Calculated properties

compound, space group, case, theory, result
ZnIn₂Se₂Te₂, "C2, No. 5", -, DFT (PBEsol), mass per unit volume 5.636 g/cm3; mean nearest-neighbor separation 2.569 angstrom; unit cell dimension a 8.299 angstrom; unit-cell edge length b 11.80 angstrom; c 5.936 angstrom; β (conventional cell) 134.1 degrees
Zr₃In₂Ga₃, "P6̄m2, No. 187", -, DFT (LDA), mass per unit volume 7.574 g/cm3; mean nearest-neighbor separation 2.861 angstrom; unit cell dimension a 6.231 angstrom; c 4.646 angstrom; Zr-site bond length averaged over the 12 nearest neighbours 3.007 angstrom
ordered GaHf₀.₅Zr₀.₅P₂F, "Imm2, No. 44", pressure: 8 GPa, DFT (PBEsol), mass per unit volume 6.213 g/cm3; mean nearest-neighbor separation 2.240 angstrom; maximum distance from F to its first-shell neighbors 2.313 angstrom; (V − V_0)/V_0 -18.79 %
AlBAs₂, "P6̄m2, No. 187", -, PBE+D3(BJ), mass per unit volume 3.661 g/cm3; mean nearest-neighbor separation 2.193 angstrom; unit cell dimension a 3.798 angstrom; c 6.814 angstrom; As-site bond length averaged over the 3 nearest neighbours 2.193 angstrom